SnPbAuI7 [P1] by r²SCAN (remark: doubtful) → hole mass (harmonic mean over directions) 0.767 m_e
La2Fe2MnRhSi4 [C222] by PET-OMat-S (machine-learned potential) → bulk modulus 109 GPa
LiFeO3 [R-3] by MACE-MPA-0+D3(BJ) (machine-learned potential) → lowest optical phonon at the zone centre (negative if imaginary) 175.0 cm⁻¹
InGa3P4 [P3m1] by GGA-PBEsol (remark: doubtful) → mean electronic relative permittivity 10.60, long-wavelength refractive index (mean over directions) 3.256
BiSbO3 [Pna2_1] by r²SCAN → density 7.091 g/cm³, mean distance to the nearest neighbour 2.017 Å, lattice constant a 5.542 Å, lattice constant c 5.058 Å, mean distance from Bi to its 5 nearest neighbours 2.295 Å, mean distance from Sb to its 5 nearest neighbours 2.264 Å
Ca4N2HI [R-3m] by PBE0+SOC → theoretical smallest direct gap 3.925 eV, shear modulus (Hill average) 37.24 GPa, Young's modulus (Hill average) 90.78 GPa, elastic constant C11 131.6 GPa, elastic constant C12 36.34 GPa, elastic constant C13 20.69 GPa
VTaP2 [P-3m1] by r²SCAN (remark: doubtful) → Drude plasma energy (along c) 3.143 eV
CaGa2O4 [Cmcm] by DFT-LDA → mean electron mass 0.27 m_e
ZnMoPt6 [P4/mmm], on the lattice of MgMoPt6 by HSE → theoretical band gap 0.0 eV
TiIrGeSi [Cmmm] by r²SCAN → volume 14 Å³/atom
tetrapalladium sulfide [P-42_1c] by PBEsol+DMFT → largest lasting moment of a d shell in the paramagnet 0.033 μB, largest instantaneous moment of a d shell 0.713 μB, mass enhancement of the quasiparticles 1.091
CaGaAsO [P63mc] by GGA-PBEsol → hole mass (harmonic mean over directions) 0.210 m_e, shear modulus (Hill average) 37.80 GPa, Young's modulus (Hill average) 95.55 GPa, elastic constant C11 142.2 GPa, elastic constant C12 51.52 GPa
In2Ga3P3As2 [R3m] by MACE-MPA-0 (machine-learned potential) → energy of formation -0.3 eV/atom
tetragonal yttrium niobate by TM → energy of formation -3.3 eV/atom
PbSc2HfO6 [R3] by HISS → mean electron mass 0.95 m_e
In7As4Sb3 [R3m] by GGA-PBEsol (remark: doubtful; metallic, and in good metals electrons carry most of the heat; the lattice part leaves out scattering by electrons, so may be too high) → lattice thermal conductivity along the c axis at 300 K 6.359 W/(m K)